Q: What does harmonic transition-state theory on optB88-vdW//rev-vdW-DF2 give for the reaction Al(CH2CHCH2)(N(CH3)2)2* → Al(CH2CHCH2)(N(CH3)2)* + N(CH3)2* on Al/Ir-terminated IrAl(110) (remark: the same calculation in rev-vdW-DF2 missed its lab check on barriers)?
A: The log10 of the forward rate constant in s⁻¹ (200 °C) is 3.1, the log10 of the forward rate constant in s⁻¹ (300 °C) is 4.9, the log10 of the forward rate constant in s⁻¹ (400 °C) is 6.2, the log10 of the backward rate constant in s⁻¹ (300 °C, per site at unit coverages) is 8.0 and the log10 of the reaction probability per collision from the gas (300 °C) is 0.0.

Q: What does rev-vdW-DF2 give for the conversion of Al(CH3)* + H* to Al* + CH4* over the molybdenum (111) surface (remark: this method missed its lab check)?
A: The activation barrier from the separately adsorbed reactants is 0.81 eV.

Q: What does r2SCAN-D4//ωB97X-D3(BJ) give for dissociative electron attachment to gas-phase CH2CHO yielding CHCHO⁻ + H (parent molecule: vinoxy radical) (remark: not checked against measurements)?
A: The thermochemical threshold energy at 0 K is 2.81 eV.

Task: estimate the PBEsol ΔSCF on r2SCAN+rVV10 geometries result for an N atom (bonded to 3 C) of gaseous triethylamine (NEt3) (molecule in vacuo).
Answer: core-level N 1s binding energy (from the vacuum level, calibrated to one measured line) 404.34 eV and core-level N 1s binding-energy shift (relative to N bonded to 3 H in gaseous NH3) -1.18 eV